Simulation summary

formula	symmetry	case	theory	remark	result
moly disilicide	I4/mmm	Mo self-interstitial	RPBE + transition-state theory with r2SCAN vibrations	the same calculation in r2SCAN missed its lab check on diffusion in compounds; its lowest form is Mo on Si's site plus Si interstitial; a lower path may exist	log10(D<sub>defect</sub>,c / cm² s⁻¹) at 300 °C -20.8
SiO<sub>2</sub>(101) (α-cristobalite, 4.9 single silanols/nm²)	-	band of the O-H stretch of weakly hydrogen-bonded OH bonded to Hf and Si (one mode per cell) at the reacting site after the step O-HfBr3* + H2S → O-HfBr2(SH)* + HBr (earlier: HfBr4 binds at O-H and loses Br as HBr), 1.6 nm² cell	HSE06-D3(BJ)	not checked against measurements; the product may have lower forms	surface-normal component of the infrared intensity per cell 1.8 km/mol
MoC	P-6m2	Na on Mo's site, rich limits set by the pure elements or spontaneous vacancies, ignoring other compounds	PBEsol on r2SCAN geometries	not checked against measurements	solution energy of Na under Mo-rich conditions, relative to bulk Na 6.11 eV; solution energy of Na under C-rich conditions, relative to bulk Na 5.66 eV
ordered Hf<sub>0.5</sub>Zr<sub>0.5</sub>O<sub>2</sub>	Pc	W–La defect pair (W<sub>Hf</sub>–La<sub>Hf</sub>), polar orthorhombic phase, Hf and Zr in alternate (001) planes, charge -2, spin 3/2, about C1 symmetry, nucleus: O with 2 Zr at 2.06 to 2.19 Å, 1 W at 2.16 Å and 1 La at 2.47 Å, 2.16 Å from the atom with the most spin	HSE06 hybrid DFT	-	p-projected spin magnetization within the atom's PAW sphere 0.018 electrons
added Ti atom in a-SiCN:H (H content 21 at.%)	-	charge 0, mean over cells' lowest sites	r2SCAN meta-GGA	the glass is a bond-switching model; the guest binds to a flaw of the glass in some cells	Q<sub>B</sub>(Ti) 1.88 e; total spin magnetic moment 0.0 μ_B
Ta_W in free-standing monolayer 2H-WS<sub>2</sub> under 2% biaxial compressive strain	-	-	rev-vdW-DF2	-	favoured charge state q for E<sub>F</sub> in the middle of the gap -1 e
Si(100)-(2×1), with one H on each dimer atom	-	etch step (*Si)SiI3 + I2(g) → *SiI + SiI4(g) (I2 breaking the last Si-Si back bond; once the site has reacted with 2 HI), 1.18 nm² cell	r2SCAN+rVV10	may include the relief of strain in an etched pit	change in outward dipole moment per cell after the reaction step and removal of any gaseous product, relative to the surface before the step 0.06 e Å
wurtzite AlN	P63mc	Zn on Al's site next to a vacancy of N, net spin 1 μB at charge +1 and 0 μB at charge 0	HSE06 hybrid DFT	such barriers missed their lab check, and real ones can be far lower	classical barrier for electron capture at charge state +1 (configuration-coordinate diagram) 2.10 eV; Marcus barrier for electron capture in charge state +1 2.07 eV; classical hole trapping barrier from configuration-coordinate potential energy curves, defect charge 0 before capture 0.06 eV; Marcus barrier height for hole trapping at the defect with charge 0 0.03 eV
IrCl(CO)<sub>3</sub>* → Ir(CO)<sub>3</sub>* + Cl* on an IrAl(110) slab (Al/Ir-terminated) with a preadsorbed Cl coverage of 5.9 nm⁻²	-	1.02 nm² cell	optB88-vdW//rev-vdW-DF2	the same calculation in rev-vdW-DF2 missed its lab check on clean surfaces' barriers; the layer rearranges into a higher form than its reference, and a lower one may exist; the barrier may be far too high, as the top wasn't joined to the reactant; no saddle, as the path falls straight to the products	E<sub>a</sub>,app along the proposed path (gas-phase reactant as reference) -1.55 eV
Ru(MeCp)2 adsorbed on Ru(0001) precovered with 1.3 (MeCp) per nm²	-	1.59 nm² cell	rev-vdW-DF2	-	shortest C-Ru distance (adsorbate C, surface Ru) 2.29 Å; shortest H-Ru distance (adsorbate H, surface Ru) 1.91 Å; longest Ru-C bond length in the adsorbate 2.24 Å; longest carbon-carbon bond length in the adsorbate 1.50 Å; C-H bond length of the adsorbed species 1.17 Å
amorphous Na2Si2O5	-	reaction Na-O + H2 → Na-H + H-O of one molecule with one Na-O bond, at one 2.24 Å bond picked as typical, with the attacked Na bonded to 5 O, and the leaving O to 1 Si and 3 Na at angles of 86°, 116° and 120° to the bond	PBE0-D3(BJ) on r2SCAN+rVV10 geometries	the same calculation in r2SCAN+rVV10 missed its lab check on reaction energies; a learned potential made the glass; other bonds change too; the search is unsure in glasses with a metal; the attacked bond doesn't fully break; includes a lasting rearrangement of the glass	overall reaction energy from the free gas molecule and guest-free glass to the product (negative if downhill) 1.37 eV
anatase TiO2	I41/amd	vacancy of Ti, net spin 1 μB at charge -1 and 0 μB at charge -2, in a metastable form at charge -2	r2SCAN meta-GGA	one charge is never the lowest (negative U); such energies were too low in their lab check	vertical excitation energy from the defect level to the CBM, initial charge state -2 2.26 eV
sapphire (aluminum(III) oxide)	-	Zn–C defect pair (Zn<sub>Al</sub>–C<sub>O</sub>), charge 0, spin 1/2, about C1 symmetry, nucleus: C with 1 O at 1.57 Å and 3 Al at 1.94 to 2.04 Å, part of the defect and with the most spin	r2SCAN on HSE06 geometries	this charge is never the stable one	net spin within the atom's Voronoi cell 0.676 electrons
β-Si<sub>3</sub>N<sub>4</sub>(0001) functionalized with NH<sub>2</sub> at 6.0/nm² and NH at 6.0/nm²	-	band of the rock of CH2 bonded to C and Si (mixed with the rock of CH3 bonded to C; one mode per cell) at the reacting site after the step N-H* + Si(nPr)Cl3 → N-Si(nPr)Cl2* + HCl, 1.5 nm² cell	r2SCAN+rVV10	the product may have lower forms	relative contribution of the named vibration to the band 29 %
bare (100) face of TiN	-	surface Ti atom (bonded to 5 N, and to Cl of the adsorbate; 0.1 Å above the adsorbate-free surface's top heavy atom; one of 2 alike) beside the adsorbed product of the step TiCl3* → TiCl2* + Cl* (earlier: TiCl4 dissociates at its bond to Cl), coverage 0.86 per nm²	RPBE ΔSCF on r2SCAN+rVV10 geometries	its lab check passed, but had no case like this; the product may have lower forms	Ti 2p3/2 binding energy shift relative to the substrate peak 0.50 eV
hexagonal lanthanum sesquioxide	P-3m1	Zr–F defect pair (Zr<sub>La</sub>–F<sub>O</sub>), charge -1, spin 1/2, on the O site with 6 La at a mean 2.73 Å, about C1 symmetry, nucleus: F with 5 La at 2.61 to 2.93 Å and 2 O at 2.94 to 2.98 Å, part of the defect, 2.77 Å from the atom with the most spin	r2SCAN on HSE06 geometries	the cell is far too small for this state	net spin within the atom's Voronoi cell 0.001 electrons
amorphous In-Ga-Zn oxide (In:Ga:Zn = 1:3:6)	-	Zn atom (bonded to 4 O; to 5 O without the defect; 2.55 Å from the defect) at an O vacancy (charge +2; the missing O was bonded to 1 Ga and 3 Zn; nearest metals Zn at 2.3 Å, Zn at 2.5 Å, Zn at 2.6 Å, Ga at 2.8 Å and Zn at 3.2 Å)	r2SCAN meta-GGA	such values missed their lab check; a learned potential made the glass; includes a lasting rearrangement of the glass	nuclear quadrupole coupling constant C_Q of ⁶⁷Zn 25.8 MHz; quadrupolar asymmetry 0.42
gas-phase dissociative electron attachment e⁻ + AsMe2(NHtBu) → AsMe(NHtBu)⁻ + CH3	-	-	ωB97M-V//ωB97X-D3(BJ)	not checked against measurements	thermochemical threshold at 0 K 1.95 eV
amorphous Ga-Zn oxide (Ga:Zn = 5:1)	-	O atom (neighbours Ga at 1.83 Å (which has 4 O), Ga at 1.88 Å (4 O), Ga at 1.99 Å (6 O); 2.36 Å from the defect) at interstitial H (charge -1; as H on metal; nearest metals Zn at 1.6 Å, Ga at 1.7 Å, Ga at 3.0 Å, Ga at 3.1 Å and Ga at 3.6 Å)	r2SCAN meta-GGA	such values missed their lab check; a learned potential made the glass; usually not the lowest form at this charge	¹⁷O C_Q 6.38 MHz; quadrupolar asymmetry 0.49
gaseous TiF3	-	name: titanium trifluoride	binary-encounter-Bethe (BEB) theory on G0W0 levels//ωB97X-D3(BJ)	not checked against measurements	electron-impact total ionization cross section (TICS) at 10 eV 0.00971 Å²; electron-impact total ionization cross section (TICS) at 12 eV 0.0789 Å²; electron-impact total ionization cross section (TICS) at 15 eV 0.178 Å²; electron-impact total ionization cross section (TICS) at 20 eV 1.31 Å²; electron-impact total ionization cross section (TICS) at 30 eV 3.32 Å²; electron-impact total ionization cross section (TICS) at 50 eV 5.42 Å²
substitutional Mo on the Si site at the Si-terminated CoSi<sub>2</sub>(111)/Ta-terminated WC-type TaN(0001) coincidence interface	-	one solute atom per 0.86 nm², matched at 7:12 surface cells, rotated by 10.9°, TaN strained by -2.2% and -2.2%	r2SCAN meta-GGA	this method missed its lab check; an idealized interface, with no sites tried inside the TaN; may depend strongly on the coverage; the conductor would break within itself first	Rice-Wang change in work of separation per solute atom, solute on the CoSi<sub>2</sub> fracture surface (negative if embrittling) 0.05 eV; ΔW<sub>sep</sub> (solute on the CoSi<sub>2</sub> fracture surface) 0.01 J/m^2
uncovered (111) face of rhodium	-	band of the torsion of CH3 bonded to three Rh (one mode per cell) at the reacting site after the step InMe3 → InMe2* + Me*, 1.0 nm² cell	DFT (PBEsol)	such values missed their lab check in r2SCAN+rVV10; the product may have lower forms	harmonic vibrational wavenumber ν̃ 456 1/cm
amorphous gallium-zinc oxide (1:1 Ga:Zn)	-	O atom (bonded to 1 Ga and 2 Zn; 3.52 Å from the defect) at interstitial H (charge +1; as a hydroxyl; nearest metals Ga at 2.4 Å, Zn at 2.7 Å, Ga at 2.8 Å, Zn at 2.8 Å and Ga at 3.4 Å)	r2SCAN meta-GGA	not checked against measurements; a learned potential made the glass; without the cell's charged background, about 0.2 eV higher per unit of positive charge; with the core hole its sign may differ	O 1s XPS binding energy shift (initial-state approximation) referenced to the mean of all O sites in the defect-free film -0.46 eV; initial-state O 1s core-level shift (CLS) from the same atom's binding energy in the pristine structure 0.07 eV
OH⁻-mediated Si–Ge bond scission in the SiGe model cluster SiH(GeH<sub>3</sub>)(SiH<sub>3</sub>)-GeH<sub>3</sub> in water	-	3 further explicit waters, etchant at 1 mol/L, associative path	ωB97M-V/SMD//B3LYP-D4	this method missed its lab check; the change with temperature is unreliable; ωB97M-V's barriers for Ge and SiGe are far above those from measured etch rates	Gibbs free energy of activation ΔG‡ at 80 °C for the greatest climb from the reactants or any previously reached minimum 62.5 kJ/mol; common logarithm of the transition-state theory (TST) rate per bond per second in 1 molar etchant at 80 °C 3.6
a 5-atom Ni cluster on θ-TaN(0001), with a full layer of NH in the places of the next N	-	lowest form found, unreacted with the surface	DFT (PBEsol)	the same calculation in r2SCAN+rVV10 missed its lab check; a lower flat form between the capping groups may have been missed; a much lower form may have been missed; rests on an intact structure that is metastable against reacting with the surface; the program warned about an electronic state; the flat form may be barely stable, or a saddle; an idealized termination	reaction energy for dissociation into adsorbed fragments of 3 and 2 atoms 0.19 eV
tungsten hemicarbide	P-31m	O<sub>i</sub> migration, in the fastest direction, within the (001) plane, under 1 bar each of H2O and H2, as if the solution stayed dilute and no compound formed	RPBE + harmonic transition-state theory on rescaled r2SCAN geometries and vibrations	not checked against measurements	base-10 logarithm of the permeability in atoms per meter per second at 100 °C -24.1; base-10 logarithm of the permeability in atoms per meter per second at 400 °C -4.6; base-10 logarithm of the permeability in atoms per meter per second at 800 °C 4.6
third transition state in the aqueous cleavage of the Ge-O bond of Ge(OH)3-OSiH3 (a cluster model of SiGe's oxide) by acid hydrolysis with H3O⁺	-	1 further explicit water, etchant at 1 mol/L, associative path; at this point: Ge-O breaks and H transfer	ωB97M-V/SMD//B3LYP-D4	-	Wiberg index of the scissile Ge–O bond to the leaving group 0.08; IAO charge on the central Ge atom 1.80 e; IAO charge on the leaving O -0.87 e
VC	Fm-3m	B migration by the interstitial mechanism, under 1 bar each of B2H6 and H2, as if the solution stayed dilute and no compound formed	PBEsol + harmonic transition-state theory on rescaled r2SCAN geometries and vibrations	not checked against measurements; run without spin, though r2SCAN would give the crystal moments; beyond the dilute limit, so only a formal value	base-10 logarithm of the permeability in atoms per meter per second at 800 °C 9.0
gaseous IrCp(CO)(thf)⁻	-	doublet, in loosely held pieces, anion of: carbonyl(cyclopentadienyl)(tetrahydrofuran)iridium	ωB97X-D3(BJ)	-	distance between the closest pair of iridium and carbon atoms 1.799 Å
In_4/Ge(100)-p(2×2), clean, asymmetric dimers	-	unreacted with the surface	HSE06+D3(BJ)//r2SCAN+rVV10	the same calculation in r2SCAN+rVV10 missed its lab check; may include a change of the surface itself	relative energy of the upright or heaped isomer with respect to the flat-lying isomer 1.07 eV
amorphous mixed oxide of indium, gallium and zinc in the atomic proportions 3:2:1	-	In atom (bonded to 6 O at 2.04 to 2.39 Å), defect-free, quenched sample 5	LAK on r2SCAN geometries	such values missed their lab check, which had only other elements; a learned potential made the glass	¹¹⁵In quadrupole coupling C_Q (eQV_zz/h) -271 MHz
cubic zinc-blende AlN with 4.17% of the cations substituted by Be and 4.17% by Sn	-	stress-free, one quasi-random Al44Be2Sn2N48 cell	HSE06 on r2SCAN+rVV10 geometries	not checked against measurements	energy referenced to the wurtzite polymorph 57.5 meV per formula unit